Relaxed structures from a DFT study of the gas-phase ligand exchange Al(CH3)2Cl + SiH2I2 → Al(CH3)ClI + SiH2ICH3

They can include metastable forms and fragments. Learned potentials proposed many of the starting structures.

The products' complex (1 Al, 2 C, 1 Cl, 8 H, 2 I and 1 Si atoms, singlet), relaxed in ωB97X-D3(BJ):
15
pbc="F F F"
Al 1.227 0.38 -0.971
C -1.125 0.428 2.308
H -0.04 0.563 2.2
H -1.626 1.362 2.015
H -1.352 0.22 3.367
C 1.716 0.255 -2.838
H 1.075 0.893 -3.468
H 1.644 -0.782 -3.205
H 2.758 0.587 -2.983
Cl 0.941 2.286 -0.089
I -1.395 -0.475 -1.119
Si -1.727 -0.987 1.285
H -3.195 -1.17 1.355
H -1.033 -2.27 1.506
I 2.133 -1.29 0.636
